{"compound": "ZnBe4SeTe4", "space_group": "Imm2", "method": "PBEsol", "average electron effective mass [m_0]": 0.34}
{"compound": "LuInCr2O8", "space_group": "P-3m1", "method": "HSE06", "average electron effective mass [m_0]": 1.22}
{"compound": "AgCdCO3H", "space_group": "P-6m2", "method": "vdW-DF-cx", "average electron effective mass [m_0]": 0.36}
{"compound": "AgGaS2", "space_group": "R-3m", "system": "+1.5% shear strain between [11-20] and [1-100]", "method": "HSE06", "remark": "doubtful", "average electron effective mass [m_0]": 0.33}
{"compound": "Se3Te2", "space_group": "Cc", "system": "+3.6% biaxial strain in the (001) plane, other dimensions held", "method": "r²SCAN+D3(BJ)", "average electron effective mass [m_0]": 0.48}
{"compound": "Be2CuScTe4", "space_group": "I-42m", "system": "on the lattice of Be2CuGaTe4", "method": "MS2", "average electron effective mass [m_0]": 0.45}
{"compound": "Mg4Zn3CdSe8", "space_group": "C2", "method": "TM", "average electron effective mass [m_0]": 0.17}
{"compound": "C6H11F6N2P", "space_group": "P2_1/c", "system": "at 2 GPa", "method": "r²SCAN+rVV10", "average electron effective mass [m_0]": 3.35}
{"compound": "Cs3NbO4", "space_group": "Imm2", "method": "r2SCAN", "average electron effective mass [m_0]": 0.55}
{"compound": "ScNbO4", "space_group": "I4_1/amd", "method": "SCAN", "average electron effective mass [m_0]": 0.98}
{"compound": "Li2RaGeSe4", "space_group": "I-42m", "system": "-0.8% uniaxial strain along [100]", "method": "PBEsol", "average electron effective mass [m_0]": 0.39}
{"compound": "Ba3HfTi2O9", "space_group": "Amm2", "system": "-2.25% biaxial strain in the (010) plane", "method": "r2SCAN", "average electron effective mass [m_0]": 1.73}
{"compound": "C14H6Br2O2", "space_group": "P-1", "system": "at 4 GPa", "method": "HSE06+D3(BJ)", "remark": "doubtful", "average electron effective mass [m_0]": 2.12}
{"compound": "CdAl2O4", "space_group": "P2_1/m", "system": "+2% biaxial strain in the (001) plane, other dimensions held", "method": "r2SCAN", "average electron effective mass [m_0]": 0.37}
{"compound": "K4Ag3AuZr2S8", "space_group": "C2", "system": "+0.8% uniaxial strain along [001]", "method": "PBEsol", "average electron effective mass [m_0]": 0.36}
{"compound": "In3Ga2AlP6", "space_group": "Pm", "system": "+4.5% shear strain between [010] and [100]", "method": "r2SCAN", "remark": "doubtful", "average electron effective mass [m_0]": 0.13}